Compound  Space group  Method  Remark  Formation energy [eV per atom]
Hf₂TaAlC₄  Pmmm, no. 47  LDA  -  -0.5
ordered Hg₀.₂Zn₀.₈S₀.₈Se₀.₂  Imm2, no. 44  r2SCAN+rVV10  doubtful: it includes the strain energy of another functional's geometry  -0.8
ZrZnSn  P6₃/mmc, no. 194  MACE-MPA-0 (machine-learned potential)  doubtful: it relaxed to a cell whose proportions differ from the given one's by over 8%  -0.3
Cd₃Ga₃Sb₃SeS₂  Cm, no. 8  SevenNet-0 (machine-learned potential)  -  -0.4
SrLaAu₂Sb₂  P3̄m1, no. 164  LDA  -  -0.9
Co₂Al₂PbSi  Imma, no. 74  MACE-MPA-0 (machine-learned potential)  -  -0.1
LiAgCdSiSe₃Te  P1, no. 1  optB88-vdW  doubtful: it includes the strain energy of another functional's geometry  -0.5
BaNiRhP₂  I4̄m2, no. 119  LDA  -  -0.9
NiAg₄Al₅  P4/mmm, no. 123  LAK  doubtful: it includes the strain energy of another functional's geometry  0.0
Mn2AlPd9  P-3m1  r2SCAN  -  -0.5
BaLaAgS2Se  Cmcm  r2SCAN  -  -1.9
CdTaN2  I41/amd  TM  -  -0.2